DFT results

- the reaction SiH3N(C(CH3)(NCH3))(CH3)* → SiH2N(C(CH3)(NCH3))(CH3)* + H* on Co/Si-terminated CoSi(100): harmonic transition-state theory on optB88-vdW//rev-vdW-DF2 (remark: the same calculation in rev-vdW-DF2 missed its lab check on barriers; it probably has a faster way to split) base-10 logarithm of the forward reaction rate constant in s⁻¹ at 200 °C 12.8, base-10 logarithm of the forward reaction rate constant in s⁻¹ at 300 °C 12.9, base-10 logarithm of the forward reaction rate constant in s⁻¹ at 400 °C 13.0, log10 k$_b$ (s⁻¹ per site, unit coverages) at 300 °C 10.9, common logarithm of the reaction probability per molecule striking the surface from the gas at 300 °C 0.0
- the reaction MoO2Cl2* → MoO2Cl* + Cl* on Mo(110): harmonic transition-state theory on rev-vdW-DF2 (remark: this method missed its lab check on barriers; it probably has a faster way to split) base-10 logarithm of the forward reaction rate constant in s⁻¹ at 200 °C 7.3, base-10 logarithm of the forward reaction rate constant in s⁻¹ at 300 °C 8.2, base-10 logarithm of the forward reaction rate constant in s⁻¹ at 400 °C 8.9, log10 k$_b$ (s⁻¹ per site, unit coverages) at 300 °C 5.0, common logarithm of the reaction probability per molecule striking the surface from the gas at 300 °C 0.0
- reaction Rh(acac)* + H* → Rh* + Hacac* on Rh(211), Hacac: acetylacetone (enol), acac: acetylacetonate: harmonic transition-state theory on RPBE//rev-vdW-DF2 (remark: the saddle is only one stage's, and another may be higher; DFT didn't follow the whole path) lg(k$_f$/s⁻¹) at 200 °C, site-normalised, unit coverages 2.3, lg(k$_f$/s⁻¹) at 300 °C, site-normalised, unit coverages 4.2, lg(k$_f$/s⁻¹) at 400 °C, site-normalised, unit coverages 5.5, log10 k$_b$ (s⁻¹ per site, unit coverages) at 300 °C 6.8
- the reaction CH3NCH2* → CH3NCH* + H* on Si-terminated NbSi2(10-12): harmonic transition-state theory on optB88-vdW//rev-vdW-DF2 (remark: the same calculation in rev-vdW-DF2 missed its lab check on barriers) base-10 logarithm of the forward reaction rate constant in s⁻¹ at 200 °C 7.0, base-10 logarithm of the forward reaction rate constant in s⁻¹ at 300 °C 8.1, base-10 logarithm of the forward reaction rate constant in s⁻¹ at 400 °C 8.8, log10 k$_b$ (s⁻¹ per site, unit coverages) at 300 °C 6.5, common logarithm of the reaction probability per molecule striking the surface from the gas at 300 °C 0.0
- reaction Ta(NH2)Cp(CO)* → TaCp(CO)* + NH2* on N-terminated ε-TaN(10-11): harmonic transition-state theory on rev-vdW-DF2 (remark: this method missed its lab check on barriers) base-10 logarithm of the forward reaction rate constant in s⁻¹ at 200 °C 5.6, base-10 logarithm of the forward reaction rate constant in s⁻¹ at 300 °C 7.0, base-10 logarithm of the forward reaction rate constant in s⁻¹ at 400 °C 8.0, log10 k$_b$ (s⁻¹ per site, unit coverages) at 300 °C 0.9
- the reaction NHN* → NH* + N* on W(110): harmonic transition-state theory on optB88-vdW//rev-vdW-DF2 (remark: the same calculation in rev-vdW-DF2 missed its lab check on barriers) base-10 logarithm of the forward reaction rate constant in s⁻¹ at 200 °C 11.9, base-10 logarithm of the forward reaction rate constant in s⁻¹ at 300 °C 12.2, base-10 logarithm of the forward reaction rate constant in s⁻¹ at 400 °C 12.4, log10 k$_b$ (s⁻¹ per site, unit coverages) at 300 °C -8.8
- the reaction cyclo[CCH(O)CHCHCHCH]* → CHCHCHCHCCHO* on Ir(211): harmonic transition-state theory on rev-vdW-DF2 (remark: this method missed its lab check on barriers) base-10 logarithm of the forward reaction rate constant in s⁻¹ at 200 °C 8.1, base-10 logarithm of the forward reaction rate constant in s⁻¹ at 300 °C 9.2, base-10 logarithm of the forward reaction rate constant in s⁻¹ at 400 °C 9.9, log10 k$_r$ (s⁻¹) for the reverse reaction at 300 °C -0.2
- the reaction Ru(EtCp)(dmpd)* + H* → Ru(EtCp)* + Hdmpd* on Ru(10-11), Hdmpd: 2,4-dimethyl-1,3-pentadiene, dmpd: 2,4-dimethylpentadienyl: harmonic transition-state theory on r²SCAN+rVV10//rev-vdW-DF2 (remark: the same calculation in rev-vdW-DF2 missed its lab check on barriers; the path may rise further; only an estimate, as no saddle converged) lg(k$_f$/s⁻¹) at 200 °C, site-normalised, unit coverages 4.0, lg(k$_f$/s⁻¹) at 300 °C, site-normalised, unit coverages 5.5, lg(k$_f$/s⁻¹) at 400 °C, site-normalised, unit coverages 6.6, log10 k$_b$ (s⁻¹ per site, unit coverages) at 300 °C -19.3
- the reaction Al(iPr-amd)Cl2* → AlCl2* + iPr-amd* on Al-terminated θ-CuAl2(001), iPr-amd: N,N'-diisopropylacetamidinate: harmonic transition-state theory on optB88-vdW//rev-vdW-DF2 (remark: the same calculation in rev-vdW-DF2 missed its lab check on barriers) base-10 logarithm of the forward reaction rate constant in s⁻¹ at 200 °C 4.7, base-10 logarithm of the forward reaction rate constant in s⁻¹ at 300 °C 6.3, base-10 logarithm of the forward reaction rate constant in s⁻¹ at 400 °C 7.5, log10 k$_b$ (s⁻¹ per site, unit coverages) at 300 °C 2.1, common logarithm of the reaction probability per molecule striking the surface from the gas at 300 °C -3.7
- CH$_3$CNHCH$_3$* → CH$_3$CNHCH$_2$* + H* step on the Ni-terminated δ-Ni$_2$Si(100) slab (axes b < a < c): harmonic transition-state theory on RPBE//rev-vdW-DF2 base-10 logarithm of the forward reaction rate constant in s⁻¹ at 200 °C 4.8, base-10 logarithm of the forward reaction rate constant in s⁻¹ at 300 °C 6.1, base-10 logarithm of the forward reaction rate constant in s⁻¹ at 400 °C 7.1, log10 k$_b$ (s⁻¹ per site, unit coverages) at 300 °C 8.2
- CH$_3$NH* decomposition to CH$_3$* + NH* on an Al-terminated γ-TiAl(110) slab: harmonic transition-state theory on optB88-vdW//rev-vdW-DF2 (remark: the same calculation in rev-vdW-DF2 missed its lab check on barriers) base-10 logarithm of the forward reaction rate constant in s⁻¹ at 200 °C -3.2, base-10 logarithm of the forward reaction rate constant in s⁻¹ at 300 °C -0.3, base-10 logarithm of the forward reaction rate constant in s⁻¹ at 400 °C 1.9, log10 k$_b$ (s⁻¹ per site, unit coverages) at 300 °C -7.0
- CH$_2$NC(CH$_3$)NC* + O* → CHNC(CH$_3$)NC* + OH* on Co(0001): harmonic transition-state theory on rev-vdW-DF2 (remark: this method missed its lab check on barriers) lg(k$_f$/s⁻¹) at 200 °C, site-normalised, unit coverages 3.3, lg(k$_f$/s⁻¹) at 300 °C, site-normalised, unit coverages 5.1, lg(k$_f$/s⁻¹) at 400 °C, site-normalised, unit coverages 6.3, log10 k$_b$ (s⁻¹ per site, unit coverages) at 300 °C 5.3